Computed values

[r2SCAN+rVV10] Cs2AlOHF5 (P21/c): formation energy = -2.96 eV/atom
[DFT-PBEsol] BaZn2Ga2 (I4/mmm): magnetic moment = 0.00 μB/atom